Calculated properties

compound & symmetry & method & result \\
\hline
Al$_3$Pd$_2$Y$_2$ & C2/m & DFT-r2SCAN & permittivity at 633 nm (ε1) -5.4; permittivity at 633 nm (ε2) 15 \\
Cr$_2$Sc$_2$O$_7$ & C2/m & r2SCAN+U & quadrupole coupling size (Cr) 22.9 MHz; highest NQR line (Cr) 11.4 MHz \\
CrTiGeO6 & P42nm & r2SCAN+U shifted to the HSE06 gap & calculated onset above band gap 0.21 eV; onset of direct absorption at 10 per μm 2.18 eV; direct absorption at 589 nm 1.0 per μm; efficiency of an ideal solar cell 0.5 μm thick by direct absorption 18.4 % \\
Cd$_2$CsCl$_5$ & Cmcm & r2SCAN+rVV10 & distance to the next valence band 0.15 eV \\
NiRuZnGe & F-43m & DFT-r2SCAN & unscreened plasma energy of free electrons 5.21 eV; lowest plasmon 19.99 eV; plasmonic quality −ε1/ε2 at 633 nm 0.10; sunlight absorbed by an opaque piece 44 %; daylight through a 10 nm film 30 %; mean interband ε2 from 800 to 2500 nm 26 \\
Zr$_2$HgI$_4$ & C2/m & r2SCAN+rVV10 shifted to the HSE06 gap & calculated onset above band gap 0.14 eV; onset of direct absorption at 10 per μm 1.01 eV; direct absorption at 589 nm 16 per μm; efficiency of an ideal solar cell 0.5 μm thick by direct absorption 20.8 % \\
Zn$_3$Au$_4$Ca$_2$ & Cmce & DFT-r2SCAN & mean Bader charge (Ca) 1.44 e; mean Bader charge (Au) -0.96 e; mean Bader charge (Zn) 0.32 e \\
RuMg$_2$O$_4$ & P4$_1$22 & DFT-r2SCAN & shear modulus 67.3 GPa; Young's modulus 177 GPa; Poisson ratio 0.32; density 4.69 g/cm³; hydrostatic bulk modulus 163 GPa; universal anisotropy index 0.42 \\
KCs$_2$Te$_3$ & Cmcm & r2SCAN+rVV10 & quadrupole coupling size (K) 1.85 MHz; highest NQR line (K) 1.04 MHz \\
GaBa$_4$O & P2$_1$/m & DFT-r2SCAN & nearest neighbours (Ba–O) 2.51 Å; nearest neighbours (Ba–Ga) 3.25 Å \\
SrPd2InSi & P4/nmm & DFT-r2SCAN & mean Bader basin volume (Sr) 18.2 Å³; mean Bader basin volume (Pd) 23.0 Å³; mean Bader basin volume (In) 22.6 Å³; mean Bader basin volume (Si) 16.3 Å³ \\
Al$_3$Au$_2$IrTiHf$_2$ & Amm2 & DFT-r2SCAN & absorption of a small sphere in water (400 to 700 nm) 15 μm²/μm³; absorption of a small sphere in water (700 to 1350 nm) 4.8 μm²/μm³ \\
K$_3$BS$_3$O$_{12}$ & Ibca & DFT-r2SCAN & electrons per atom (filled shells, O 2p) 4.8; band centre from the valence band top (filled shells, O 2p) -3.11 eV \\
Li2AuSb & F-43m & DFT-r2SCAN & calculated band gap 0.00 eV \\
PuScRb$_2$Te$_4$ & P2/m & DFT-HSE06 & calculated band gap 1.70 eV \\
ordered Rb$_2$Se$_{0.5}$S$_{0.5}$ & P4/mmm & r2SCAN+rVV10 & electron mass (in the ab plane) 0.35 m_e; electron mass (along c) 0.34 m_e \\